Calculated properties

At the r²SCAN level, NbNiCuIn (space group F4̄3m) shows an E_form of -0.1 eV atom⁻¹.
At the r²SCAN+rVV10 level, La4Sb2O (space group P21/m) shows an E_form of -1.7 eV atom⁻¹.
According to r²SCAN+rVV10, CsCeSiS4 (space group Pnma) has an E_form of -1.7 eV atom⁻¹.
At the r²SCAN+rVV10 level, C₉H₁₀AgClN₆O₄ (space group P1̄) shows an E_form of 0.0 eV atom⁻¹.
At the r²SCAN level, La₆PdGa₂ (space group P6̄2m) shows an E_form of -0.5 eV atom⁻¹.
According to r²SCAN, Nb₈C₂N (space group C2/m) has an E_form of -0.5 eV atom⁻¹.
At the r²SCAN level, Mn₅Rh (space group Cmmm) shows an E_form of -0.2 eV atom⁻¹.
At the r²SCAN level, Pd7As2Te (space group I4/mmm) shows an E_form of -0.3 eV atom⁻¹.
According to r²SCAN, CaAlSn (space group Pnma) has an E_form of -0.4 eV atom⁻¹.
According to r²SCAN+U, SrCr3Ti4O12 (space group Im-3) has an E_form of -2.9 eV atom⁻¹.
According to r²SCAN, UMn₄Al₈ (space group I4/mmm) has an E_form of -0.3 eV atom⁻¹.
According to r²SCAN+rVV10, C₈H₁₂Cl₂CuN₆ (space group P2₁/c) has an E_form of -0.1 eV atom⁻¹.
At the r²SCAN level, Sr₃Au₂Sn₃ (space group Cmcm) shows an E_form of -0.8 eV atom⁻¹.
At the r²SCAN level, SrNi₂S₄ (space group P2₁/m) shows an E_form of -1.0 eV atom⁻¹.
According to r²SCAN+rVV10, RbSn₄S₈ (space group C2/m) has an E_form of -0.6 eV atom⁻¹.
At the r²SCAN+rVV10 level, C₂₈H₂₉NO₅ (space group P1) shows an E_form of -0.2 eV atom⁻¹.
At the r²SCAN level, CaRhGe (space group P4/nmm) shows an E_form of -0.8 eV atom⁻¹.
At the r²SCAN level, Sc₆P₃TeS₂ (space group C2/m) shows an E_form of -1.8 eV atom⁻¹.
According to r²SCAN+rVV10, magnesium metagermanate (space group P2₁/m) has an E_form of -2.3 eV atom⁻¹. As measured, MgGeO3 (phase not stated) has a formation enthalpy of -1208.3 kJ/mol (298 K).
At the r²SCAN level, BaPd₃Au₉ (space group C2/m) shows an E_form of -0.3 eV atom⁻¹.
According to r²SCAN+rVV10, trifluorophenylboronic acid (space group P2₁/c) has an E_form of -0.9 eV atom⁻¹.
At the r²SCAN+rVV10 level, KCuOsCl₆ (space group C2) shows an E_form of -1.0 eV atom⁻¹.
According to r²SCAN+rVV10, RbScPuCl₆ (space group P3̄1c) has an E_form of -2.4 eV atom⁻¹.
At the r²SCAN level, MgZr₆Zn₅ (space group Immm) shows an E_form of -0.2 eV atom⁻¹.